Simulation summary

* unsupported (001) nanosheet comprising 12 cationic layers of orthorhombic Pca21-ZrO2, polar axis [001], adsorbed species: OH⁻ (positive face) and H⁺ (negative face), 1 each per 27 Å²: r2SCAN+rVV10 (remark: not checked against measurements) mean cation–O bond length for 2-coordinate O on the negatively polarized surface 2.01 Å, average net Bader charge of O with 2 cation neighbors at the P− surface -1.24 e, mean cation–O bond length for 3-coordinate O on the negatively polarized surface 2.18 Å, average net Bader charge of O with 3 cation neighbors at the P− surface -1.35 e, ⟨d(M–OH)⟩ for μ_2-OH on the P− face 2.19 Å, average QTAIM charge of OH with 2 cation neighbors at the surface with negative polarization charge -0.68 e
* unsupported (010) nanosheet comprising 2 cationic layers of orthorhombic Pca21-Hf0.5Zr0.5O2, Ps along c, interleaved Hf and Zr atomic layers, nothing adsorbed: r2SCAN+rVV10 (remark: not checked against measurements; the film left that phase as it relaxed, and what it became depends on the search) mean bond length of surface oxygen with 2 cation neighbours 1.96 Å, mean net Bader charge of surface O coordinated to 2 metal atoms -1.20 e, mean bond length of surface oxygen with 4 cation neighbours 2.19 Å, mean net Bader charge of surface O coordinated to 4 metal atoms -1.36 e
* free-standing θ-Al2O3(001) slab (C2/m) with 3 cation layers, clean slab, indexed to a 11.8 × 2.9 × 5.6 Å bulk cell: r2SCAN+rVV10 (remark: not checked against measurements) average M–O_2c bond length at the higher-vacuum-level surface 1.71 Å, mean net atomic charge from Bader analysis for oxygen bonded to 2 cations at the surface with the higher vacuum energy level -1.61 e, average M–O_3c bond length at the higher-vacuum-level surface 1.80 Å, mean net atomic charge from Bader analysis for oxygen bonded to 3 cations at the surface with the higher vacuum energy level -1.68 e
* m-HfO2 (011) slab in vacuum (P21/c, 4 cation layers), bare surfaces: r2SCAN+rVV10 (remark: not checked against measurements) mean bond length of surface oxygen with 2 cation neighbours 1.96 Å, mean net Bader charge of surface O coordinated to 2 metal atoms -1.21 e, mean bond length of surface oxygen with 3 cation neighbours 2.11 Å, mean net Bader charge of surface O coordinated to 3 metal atoms -1.32 e
* freestanding (100)-oriented rutile SnO2 (P42/mnm) film 6 cation layers thick, in-plane cell optimized, areas taken as A0 (as cut), no surface passivation: r2SCAN+rVV10 (remark: not checked against measurements) mean bond length of surface oxygen with 2 cation neighbours 1.99 Å, mean net Bader charge of surface O coordinated to 2 metal atoms -1.16 e, mean bond length of surface oxygen with 3 cation neighbours 2.09 Å, mean net Bader charge of surface O coordinated to 3 metal atoms -1.28 e
* unsupported (001) thin film of β-phase (C2/m) Ga2O3 with a thickness of 6 cation layers, Miller indices referred to a 12.2 × 3.0 × 5.8 Å cell, 2×1 surface cell, 1 H2O adsorbed per 37 Å² cell on each surface: r2SCAN+rVV10 (remark: not checked against measurements) mean bond length of surface oxygen with 2 cation neighbours 1.89 Å, mean net Bader charge of surface O coordinated to 2 metal atoms -1.23 e, mean bond length of surface oxygen with 3 cation neighbours 1.91 Å, mean net Bader charge of surface O coordinated to 3 metal atoms -1.28 e, mean bond length of surface oxygen with 4 cation neighbours 2.01 Å, mean net Bader charge of surface O coordinated to 4 metal atoms -1.31 e
* freestanding (100)-oriented rutile GeO2 (P42/mnm) film 5 cation layers thick, bare surfaces: r2SCAN+rVV10 (remark: not checked against measurements) mean bond length of surface oxygen with 2 cation neighbours 1.81 Å, mean net Bader charge of surface O coordinated to 2 metal atoms -1.17 e, mean bond length of surface oxygen with 3 cation neighbours 1.93 Å, mean net Bader charge of surface O coordinated to 3 metal atoms -1.27 e
* free-standing fluorite (Fm-3m) CeO2(100) slab with 7 cation layers, bare surfaces: r2SCAN+rVV10 (remark: not checked against measurements) mean bond length of surface oxygen with 2 cation neighbours 2.17 Å, mean net Bader charge of surface O coordinated to 2 metal atoms -1.12 e, mean bond length of surface oxygen with 4 cation neighbours 2.37 Å, mean net Bader charge of surface O coordinated to 4 metal atoms -1.22 e